{"compound": "orthorhombic BeInO₄P", "space_group": "Pna2₁", "method": "r2SCAN+rVV10", "formation energy per atom [eV/atom]": -2.37}